Simulation summary

r²SCAN+rVV10 gives orthorhombic Li3Ba3Sm2ScO9 [C2221] (remark: 4f moments left out) a magnetic moment per atom of 0.00 μ_B/atom.